crystal, symmetry, system, theory, result
tetragonal LaAg2GeSi, I4mm, +2.4% biaxial strain in the (001) plane, r2SCAN-L, "DOS near EF (about ±0.2 eV) 0.288 states/eV per atom; ΔE vs. the undeformed cell 8.816 meV atom⁻¹; average in-plane normal stress (+ tensile, − compressive) 2.884 GPa"
orthorhombic ordered Hf0.75Ti0.25C, Cmmm, -, LDA, DOS near EF (about ±0.2 eV) 0.146 states/eV per atom
W2Ta3, C2/m, on the lattice of Nb2Ta3, HSE06, DOS near EF (about ±0.2 eV) 0.727 states/eV per atom
hexagonal Pd3Cu, P63/mmc, -, PBEsol, DOS near EF (about ±0.2 eV) 1.087 states/eV per atom; VRH shear modulus G 51.87 GPa; Hill Young's modulus EH 142.9 GPa; elastic constant C11 284.3 GPa; elastic constant C12 171.8 GPa; elastic constant C13 134.5 GPa